PBEsol ΔSCF on r²SCAN+rVV10 geometries run on O(2×1)/Mo(110) with threefold-hollow adsorption at θ_O = 0.5, C atom (in C6H16NSi; bonded to H, N and 2 C; one of 2 alike) of reacted SiH3(NiPr2) (split into C6H16NSi (on O) and H (on Mo)), coverage 0.89 × 10¹⁴ cm⁻² (remark: its lab check passed, but had no case like this; other products may be lower; the hole is probably overscreened in this small cell) finished: carbon 1s electron binding energy below the Fermi level after calibration against a single experimental peak = 285.88 eV
harmonic transition-state theory on RPBE//rev-vdW-DF2 run on bond scission of adsorbed SiIN(CH3)2 that gives N(CH3)2* and SiI* on the Si-terminated (10-12) surface of TaSi2 finished: log10 of the forward rate constant in s⁻¹ at 200 °C = 9.9, log10 of the forward rate constant in s⁻¹ at 300 °C = 10.5, log10 of the forward rate constant in s⁻¹ at 400 °C = 11.0, lg(k_rev/s⁻¹) at 300 °C, site-normalised, unit coverages = 8.1
r²SCAN run on wurtzite GaN [P63mc], interstitial Cl, in the lowest form on its migration path (remark: a rival form or path lies close; not checked against measurements) finished: V_rel (q = -1, E_F = VBM) = 21.5 Å³, relaxation volume of the defect with charge -1, electron chemical potential at the CBM = 15.8 Å³
transition-state theory on HSE06-D3(BJ)//r²SCAN+rVV10 run on amorphous Ta2O5 with 4.7 OH/nm², reaction O-H* + Ru(tmm)(CO)3 → O-Ru(CO)3(tmm·H)* (Ru(tmm)(CO)3 = tricarbonyl(trimethylenemethane)ruthenium) at a full inhibitor layer of acetylacetone (enol) (bound by Hacac + OH* → C5H7O2* + H2O; 3.1 per nm²), less one molecule per cell,, 1.27 nm² periodic slab, gas held at 10 Pa (remark: not checked against measurements; one patch of a glass that a learned potential made; the product can fall back, so it assumes a further step that takes 1 s; the slab has a lower form; with estimated vibrations) finished: log10(r_net / s⁻¹) per site at 150 °C, competing reactions neglected = -8.0, log10(r_net / s⁻¹) per site at 250 °C, competing reactions neglected = -9.2, log10(r_net / s⁻¹) per site at 350 °C, competing reactions neglected = -10.0
HISS run on alpha-quartz SiO2, oxygen–silicon divacancy (v_{O}–v_{Si}), net magnetization 1 μB (q = -1), 0 μB (q = -2) (remark: it has rearranged away from the named sites; the carrier changes its orbital on the way; from an extrapolated curve; such barriers missed their lab check, and real ones can be far lower) finished: classical hole trapping barrier from configuration-coordinate potential energy curves, defect charge -2 before capture = 1.93 eV
RPBE//rev-vdW-DF2 run on dissociation of adsorbed HCO into CO* and H* on Al-terminated Al3Ta(110) (remark: not checked against measurements) finished: ΔE of reaction with adsorbates at infinite separation = 0.12 eV
RPBE run on Σ79 (11 1 6)[11-2] symmetric tilt grain boundary in bcc Ta (remark: the same calculation in r2SCAN missed its lab check) finished: σ_GB (grain boundary energy) = 1.485 J m-2
HSE06 ΔSCF on r²SCAN+rVV10 geometries run on unpassivated silicon (100) in the p(2×2) tilted-dimer structure, C atom (bonded to H and 2 C, and to Si of the surface; one of 2 alike) of intact adsorbed thiophene, coverage 0.85 × 10¹⁴ cm⁻² (remark: its lab check passed, but had no case like this) finished: carbon 1s ionisation energy referred to the adsorbate-free surface's vacuum level after calibration against a single measured line = 289.25 eV
rev-vdW-DF2//r²SCAN+rVV10 run on unmodified (-111) face of monoclinic-phase HfO2, etch step *Hf + *OH + HBr(g) → *Hf-Br + H2O(g) (HBr turning OH into H2O; once the site has reacted with 1 HBr), surface area of 1.31 nm² per cell (remark: not checked against measurements; other bonds change too) finished: ΔE (separated reactants → separated products) = -0.11 eV, desorption energy of the product molecule = 0.61 eV
ωB97X-D3(BJ) run on vapor-phase oxidative addition (OA) step CuI + NH3 → CuH(NH2)I (remark: a species has a lower, rearranged form; a species is a high-lying triplet, not what would really form) finished: entropy change of the reaction at 298 K and 1 bar = -106.5 J/(mol K), ΔZPVE from reactants to products = -11.0 kJ mol⁻¹
LAK + Boltzmann transport with a constant mean free path run on IrIn2 [Fddd], relaxed using the r2SCAN functional, a the shortest axis and c the longest (remark: not checked against measurements) finished: transverse Lorentz-force magnetoresistance Δρ/ρ (mean over three axes, B × MFP = 100 T nm) = 3.6 %, transverse Lorentz-force magnetoresistance Δρ/ρ (mean over three axes, B × MFP = 1000 T nm) = 80 %, orbital magnetoresistance with field parallel to current (average of three axes, B times mean free path = 100 T nm) = 1.8 %, orbital magnetoresistance with field parallel to current (average of three axes, B times mean free path = 1000 T nm) = 31 %
r²SCAN on r²SCAN+rVV10 geometries run on amorphous InGaZnO4 with 6.9 OH per nm², O atom (in CO2; bonded to C, and to 2 Zn of the surface) of reacted CO2 (turned into CHO3 (with OH from the slab, on In and Zn)), coverage 0.86 per nm² (remark: one small patch, and a learned potential made the glass; the surface is metastable, as it has a lower form; other products may be lower) finished: ground-state partial charge on O from Bader analysis = -1.27 e, net Bader charge of the core-ionized oxygen atom, core-hole charge included = -0.74 e, change in adsorbate Bader electron population from the ground state to the core-hole state (overestimates electron transfer) = 0.37
PBEsol ΔSCF on r²SCAN+rVV10 geometries run on adsorbate-free W(110), C atom (bonded to H and 2 N, and to W of the surface) of intact adsorbed imidazole, coverage 0.88 × 10¹⁴ cm⁻² (remark: not checked against measurements) finished: core-level C 1s binding-energy shift (relative to C bonded to H and 2 N in gaseous imidazole, after adding the adsorbate-free surface's work function) = -1.66 eV
ωB97X-D3(BJ) run on reaction of ZnCl2 with SiHCl3 to form Zn(SiCl3)Cl and HCl in the gas phase finished: interatomic distance R(Zn-Si) of the newly created bond in the first product = 2.33 Å, Mayer bond order of the new Zn-Si bond in the first product = 0.90, net atomic charge of Zn in the first product by Hirshfeld partitioning = 0.45 e, H–Cl internuclear separation for the new bond in the second-listed product = 1.28 Å, H-Cl Mayer BO (bond formed, product 2) = 0.99
PBEsol on HSE06 geometries run on SiO2/Si3N4 interface model 2, N dangling bond (backed by two Si) (charge +1; 1.1 Å into the amorphous Si3N4 from the interface; nearest its centre are N at 0.0 Å, N at 1.7 Å and Si at 1.7 Å) in a stack (remark: atoms' shifts narrowly missed their lab check; one small model of the interface) finished: defect-induced N 1s core-level binding-energy shift without final-state effects, for an individual atom 0.0 Å from the defect centre = 2.78 eV, defect-induced N 1s core-level binding-energy shift without final-state effects, for an individual atom 1.7 Å from the defect centre = 3.92 eV, defect-induced ΔE_B(Si 2p) (initial state, averaged over 2 atoms 1.7 Å from the defect center) = 1.62 eV, defect-induced N 1s core-level binding-energy shift without final-state effects, for an individual atom 3.0 Å from the defect centre = 1.02 eV, change in N 1s binding energy on introducing the defect (initial-state model, single-atom value, 3rd highest among 3 kinds of site 3.1 Å from the defect centre) = 0.92 eV, initial-state contribution to the defect-induced N 1s binding-energy shift ΔE_B of an individual atom 3.1 Å from the defect center (algebraically 2nd highest of 3 distinct shifts at that distance) = 1.15 eV
HSE06 on r²SCAN geometries run on ZnS [F-43m], (111) intrinsic stacking fault, in-plane biaxial strain of −2% (negative = compressive) (remark: not checked against measurements) finished: planar fault energy = 2.2 mJ/m²